{"formula": "MgZn3S2Se2", "sg": "P3m1", "case": "at 4 GPa", "xc": "GW (G0W0 from PBE)", "theoretical smallest direct gap [eV]": 3.166}
{"formula": "cubic PtRbCsI6", "sg": "F-43m", "xc": "GGA-PBEsol", "density [g/cm³]": 5.535, "mean distance to the nearest neighbour [Å]": 2.961, "lattice constant a [Å]": 11.21, "mean distance from the Pt site to its 6 nearest neighbours [Å]": 2.673}
{"formula": "trigonal SnHfSSe3", "sg": "P3m1", "xc": "PBE+D3(BJ)", "shear modulus (Hill average) [GPa]": 22.22, "Young's modulus (Hill average) [GPa]": 55.19, "elastic constant C11 [GPa]": 118.8, "elastic constant C12 [GPa]": 27.07, "elastic constant C13 [GPa]": 10.82}
{"formula": "Ni2SeS", "sg": "P-6m2", "case": "+1.8% shear strain between [1-100] and [0001]", "xc": "PET-MAD-S 1.6 (machine-learned potential)", "energy relative to the unstrained cell [meV/atom]": -0.016, "shear stress [GPa]": 0.035}
{"formula": "cubic Zn2Fe6Ho3", "sg": "Im-3m", "xc": "GGA-PBE", "remark": "4f levels left out", "theoretical gap between filled and empty bands at the mesh's k-points, which can be wider than the band gap (0 if under 0.1 eV) [eV]": 0.00}
{"formula": "trigonal Ga8Se5S3", "sg": "P3m1", "case": "-1.5% equibiaxial strain in (0001)", "xc": "r²SCAN+D3(BJ)-ATM", "theoretical band gap [eV]": 1.59}
{"formula": "ZnSiN2", "sg": "P-6m2", "xc": "PBE+D3(BJ)", "density [g/cm³]": 4.374, "mean distance to the nearest neighbour [Å]": 1.814, "lattice constant a [Å]": 3.141, "lattice constant c [Å]": 5.397, "mean distance from the Zn site to its 3 nearest neighbours [Å]": 1.814}
{"formula": "orthorhombic SnInBr3", "sg": "Pnma", "xc": "DFT-LDA", "electron effective mass [m_e]": 0.30}